Crystal & Symmetry & Case & Theory & Remark & Result \\
\hline
MgZnSe$_2$ & P3m1, No. 156 & - & revPBE+D3 & - & hole conductivity effective mass (directional harmonic mean) 0.366 m0 \\
brucite-type H$_2$NiO$_2$ & - & 2D form, 3-layer-thick film & DFT-LDA & - & total magnetic moment per atom 0.40 μ_B/atom \\
Li$_4$Cl$_3$Br & Cmmm, No. 65 & Te-on-Br substitution (TeBr), 1 of 4 replaced & GGA-PBE & - & substitution energy 3.34 eV \\
Zn$_5$CdW$_2$N$_8$ & P1, No. 1 & - & HSE06@PBE & - & theoretical bandgap 3.45 eV \\
Nb$_2$AsP & Imm2, No. 44 & (010) facet, 3.4 Å thin film & WC+SOC & - & electron affinity χ 4.87 eV \\
ZrSnS$_4$ & P2/m, No. 10 & - & PBE+D3(BJ) & - & theoretical ε(lowest unoccupied) − ε(highest occupied) 0.000 eV \\
CdHg2Se3 & P3m1 & neutral Hg vacancy (site 1 of 2), 24-atom cell & r2SCAN meta-GGA & doubtful: the moment doesn't fit the electron count, so bands are partly filled on this k-mesh & net μ$_{spin}$ per cell 0.984 Bohr magnetons; highest spin magnetic moment among all atomic sites 0.092 Bohr magnetons \\
Ti3W3C5 & Cm & - & GGA-PBEsol & - & electronic density of states near the Fermi level (within about 0.4 eV) 0.354 states/eV per atom \\
CsRb3H4 & Pm-3m & - & GGA-PBE & - & direction-averaged optical dielectric constant 2.934 \\
BaSrCd$_2$ & Fm$\bar{3}$m, No. 225 & - & GGA-PBE & - & heat of formation -0.33 eV per atom \\
niobium diselenide & P6$_3$/mmc, No. 194 & 2D form, 5-layer-thick film & DFT-LDA & - & electronic density of states near the Fermi level (within about 0.2 eV) 0.877 states/eV per atom \\
SnGe$_2$O$_6$ & C2, No. 5 & - & GGA-PBE & - & G$_{VRH}$ 16.90 GPa; Young's modulus E in the Hill approximation 42.54 GPa; ν (Hill average) 0.258; isotropic aggregate V$_P$ 3.495 km/s; isotropic aggregate V$_S$ 1.995 km/s; Θ$_D$ (elastic) 263.9 K \\
tantalum diselenide & P6$_3$/mmc, No. 194 & 2D form, 2-layer-thick film & optB88-vdW & - & electronic density of states near the Fermi level (within about 0.2 eV) 0.818 states/eV per atom \\
HfV$_2$H$_4$ & I4$_1$/a, No. 88 & - & BLYP & - & V/N 8.5 Å^3/atom \\
Rh$_2$Sn & Pnma, No. 62 & Al-on-Sn substitution (AlSn), 1 of 8 replaced & MACE-MPA-0 (machine-learned potential) & - & substitution energy -0.72 eV \\
BiSb$_3$Se$_4$Te$_2$ & Pm, No. 6 & - & PET-MAD-S 1.6+D3(BJ) (machine-learned potential) & - & softest optical mode frequency at q = 0 (negative if unstable) 37.97 cm⁻¹ \\